Computed values

We ran r2SCAN on a RuLa15O16Se4S8(102) slab (space group Pmm2) (remark: may be polar) and found that its surface energy is 0.8 J/m².